DFT results

Compound  Symmetry  System  Functional  Remark  Harmonic mean of the directional hole effective masses [mₑ]
SiGeN2O  Cc  +2% uniaxial strain along [100]  PBE  doubtful  3.663
PbAl2HfO6  Imm2  -  PBE  -  1.274